DFT results

[HSE06] tetragonal MoTi₂ [I4/mmm, No. 139], Hf substitutional on Ti (Hf_Ti), on 1 of 18 sublattice sites: substitution energy = -0.1 eV
[PBEsol+DMFT] tetragonal AgCr₄MnSe₈ [I4̄m2, No. 119], S substitutional on Se (S_Se) (next to 3 Cr and 1 Mn), on 1 of 16 sublattice sites: maximum long-time d-shell magnetic moment in the paramagnetic phase = 4.398 μB, maximum instantaneous local moment of a d shell = 4.457 μB
[r2SCAN] Cd6STe5 [P3m1], As substituting for Te (site 1 of 5), 1 in 15: cell parameter a = 4.521 Å, c-axis lattice parameter = 22.42 Å, average bond length at the dopant site (4 nearest neighbors) = 2.592 Å, relative change in volume per atom = -1.357 %
[HSE12s] infinite-layer BaCuO₂: computed bandgap energy = 0.0 eV
[PBEsol] HfMoSe₈Sn₂, Bi substitutional on Sn (Bi_Sn) in a sheet, on 1 of 6 sublattice sites (remark: doubtful: a reported test of magnetic order or of stability may not show what is said of it): workfunction = 5.3 eV
[HSE06] trigonal Cd₈SeTe₇ [P3m1, No. 156], As substitutional on Se (As_Se), on 1 of 4 sublattice sites (remark: doubtful: it includes the strain energy of another functional's geometry): substitution energy = 2.3 eV
[HSE06] monoclinic Ca₅CoO₆ [C2/m, No. 12], neutral interstitial Ca (Caᵢ), periodic cell with 36 atoms: computed E_gap (HOMO-LUMO) = 2.484 eV, total spin moment per cell = 7 μB, largest single-site spin moment (m_max) = 2.723 μB
[r2SCAN] tetragonal AgCu₅Pd₂ [I4/mmm, No. 139], Ga substitutional on Cu (Ga_Cu) (next to 2 Ag, 6 Cu and 4 Pd), on 1 of 20 sublattice sites: cell parameter a = 5.408 Å, c-axis lattice parameter = 7.221 Å, average bond length at the dopant site (12 nearest neighbors) = 2.669 Å, relative change in volume per atom = 0.636 %
[PBEsol] monoclinic C₂Sc₂Ta [C2/c, No. 15]: mean atomic volume = 14 Å³ per atom
[HSE06] (001) monoclinic O₃PRb surface [P2₁/c, No. 14], thickness t = 12.0 Å: IP = 7.3 eV
[PBEsol] NaNiO2 [Pmmn], (100) surface, 8.4 Å film: density of electronic states g(E) within roughly 0.2 eV on either side of the Fermi level = 0.580 states/eV per atom, spin polarisation in the vicinity of the Fermi level = -47.16 %, largest single-site spin moment (m_max) = 1.384 μB
[PBEsol] (101̄0) trigonal Hf₂N₃V surface [P3̄m1, No. 164], thickness t = 10.8 Å (remark: doubtful): surface energy per unit area = 2.6 J/m2
[rev-vdW-DF2] trigonal As₄GaIn₃ [P3m1, No. 156]: computed E_gap (HOMO-LUMO) = 0.000 eV
[HSE06] (100) monoclinic Fe₂Pd₅Pt₂ surface [C2/m, No. 12], thickness t = 8.2 Å: magnetic moment per atom = 1.1 μB/atom
[HSE06] orthorhombic AuIn₄PdSr₂ [Amm2, No. 38], Ni substitutional on Pd (Ni_Pd), on 1 of 4 sublattice sites: substitution energy = 1.4 eV
[HISS] (101) tetragonal Al₂CuSc₃ surface [P4/mmm, No. 123], thickness t = 15.3 Å: density of electronic states g(E) within roughly 0.2 eV on either side of the Fermi level = 0.389 states/eV per atom
[PET-OMAD-S (machine-learned potential)] Hf2ZnIn [P4/mmm]: E_form = -0.2 eV per atom
[PBEsol] TaNbMoP3 [Cm] (remark: without LO-TO splitting): top zone-centre optical mode = 417 1/cm
[r2SCAN+D3(BJ)-ATM] orthorhombic Ca₂O₃V [Immm, No. 71], Cl substitutional on O (Cl_O) (site 1 of 2), on 1 of 24 sublattice sites: substitution energy = 5.1 eV
[LDA] rhombohedral I₂OTh [R3m, No. 160], nanosheet, 2 monolayers: computed bandgap energy = 1.4 eV
[r2SCAN] monoclinic Au₅Ni [C2/m, No. 12]: mean atomic volume = 16 Å³ per atom
[PBEsol] tetragonal Ba₂CaO₆Ru [I4/m, No. 87], neutral Ba monovacancy (V_Ba), periodic cell with 30 atoms (remark: not the ground state): density of electronic states g(E) within roughly 0.4 eV on either side of the Fermi level = 0.531 states/eV per atom, spin polarisation in the vicinity of the Fermi level = 28.86 %, total spin moment per cell = 2.882 μB, largest single-site spin moment (m_max) = 0.699 μB
[r2SCAN] Pb3SnSSe3 [Amm2], neutral S-on-Sn antisite, 32-atom cell: mean outward relaxation of the nearest neighbours around the defect = 0.048 Å, maximum atomic displacement in the host lattice = 0.364 Å
[HSE06] rhombohedral Al₂In₃N₅ [R3̄m, No. 166], neutral In monovacancy (V_In) (site 1 of 2), periodic cell with 40 atoms: computed largest spacing between adjacent energy levels near the Fermi level = 1.216 eV, computed E_gap (HOMO-LUMO) = 0.000 eV; vs experimental value: Al0.40In0.60N (alloy, P63mc): optical gap 2.3 eV (film, 298 K, apparent gap, high residual carrier concentration, optical transmittance)
[PBEsol] (110) tetragonal N₄Nb₂TaTi surface [P4mm, No. 99], thickness t = 6.5 Å: density of electronic states g(E) within roughly 0.2 eV on either side of the Fermi level = 0.512 states/eV per atom
[PBEsol] orthorhombic Ga₂GePd₈ [Immm, No. 71]: density of electronic states g(E) within roughly 0.4 eV on either side of the Fermi level = 0.444 states/eV per atom
[LDA] rhombohedral InNb₃Ru₄ [R3̄m, No. 166], Zr substitutional on Nb (Zr_Nb) (8-fold site), on 1 of 12 sublattice sites: density of electronic states g(E) within roughly 0.4 eV on either side of the Fermi level = 0.976 states/eV per atom
[PBEsol] trigonal AgAl₃Pd [P3m1, No. 156]: mean atomic volume = 17 Å³ per atom
[r2SCAN] orthorhombic As₂Na₅Rb [Immm, No. 71], neutral Na monovacancy (V_Na) (2-fold site), periodic cell with 32 atoms: mean outward relaxation of the nearest neighbours around the defect = 0.106 Å, maximum atomic displacement in the host lattice = 0.115 Å
[r2SCAN] gupeiite (Fe₃Si), Pb substitutional on Fe (Pb_Fe) (next to 4 Fe and 4 Si), on 1 of 24 sublattice sites: density of electronic states g(E) within roughly 0.4 eV on either side of the Fermi level = 0.588 states/eV per atom, spin polarisation in the vicinity of the Fermi level = -36.89 %, total spin moment per cell = 52.91 μB, largest single-site spin moment (m_max) = 2.769 μB
[PET-OMat-S (machine-learned potential)] orthorhombic Au₅Ba₂Pt₅ [Pmmm, No. 47]: B0 = 110 GPa
[HSE06] tetragonal Cs₃KS₂ [P4̄m2, No. 115], O substitutional on S (O_S), on 1 of 8 sublattice sites: c-axis lattice parameter = 7.962 Å, average bond length at the dopant site (8 nearest neighbors) = 3.387 Å, relative change in volume per atom = -2.288 %